Q: What does hybrid DFT (HSE06) give for the (20-1) surface of Cu2In2Te3S in C2 (ending in Cu over S, from the bulk band edges)?
A: The electron affinity χ is 4.5 eV.

Q: What does r²SCAN+rVV10 give for the (01-1) surface of C26H22Bi2Br6S4 in P-1 (ending in H over H and Br)?
A: The cleavage energy per unit area is 13.3 meV/Å² and the average surface stress (fxx + fyy)/2 (positive in tension) is -0.2 N/m.

Task: estimate the DFT (r2SCAN) result for a random alloy of Hf0.75Sc0.25Ge2 in Cmcm.
Answer: cell volume per atom 18 Å³ per atom

Task: estimate the DFT (r2SCAN) result for P migration by the interstitial mechanism in HfZrO4 in Pc (ordered ferroelectric, charge -1).
Answer: migration energy along [0 0 1] 0.61 eV, diffusion barrier in the (0 1 0) plane (upper limit) 1.29 eV and upper-bound migration barrier for 3D percolation 1.83 eV